Simulation summary

Crystal  Symmetry  Case  Theory  Result
Y3HfPt4PbBi3  P-43m, cubic  temperature: 300, doping: 20  r2SCAN  complexity factor (n-type, 10²⁰ carriers/cm³, 300 K) 1.4; thermoelectric power factor (PF) anisotropy ratio, best/worst axis, with electron doping optimized for the best axis (T = 300 K) 1.0; p-type Nv*K* at 300 K and a carrier density of 10²⁰ cm⁻³ 1.6; ratio of the maximum p-type power factor along the best axis to the worst-axis power factor at the same carrier concentration and 300 K 1.0
ZnSnSb2 (zinc tin antimonide)  R3m, rhombohedral  temperature: 300, doping: 20  r2SCAN  complexity factor (n-type, 10²⁰ carriers/cm³, 300 K) 4.1; p-type Nv*K* at 300 K and a carrier density of 10²⁰ cm⁻³ 1.9; two-signed thermopower at 300 K -4 uV/K
Cs2ZnSn  Cmcm, orthorhombic  temperature: 300, doping: 20  r2SCAN  complexity factor (n-type, 10²⁰ carriers/cm³, 300 K) 2.4; thermoelectric power factor (PF) anisotropy ratio, best/worst axis, with electron doping optimized for the best axis (T = 300 K) 6.4; p-type Nv*K* at 300 K and a carrier density of 10²⁰ cm⁻³ 2.2; ratio of the maximum p-type power factor along the best axis to the worst-axis power factor at the same carrier concentration and 300 K 6.9